- Ti3TaCo8 intermetallic [R3m]: MS2 (remark: doubtful) maximum atom-resolved spin moment 0.982 μB
- Rb2CoAs2 (rubidium cobalt arsenide) [Cmcm]: PBE maximum atom-resolved spin moment 1.110 μB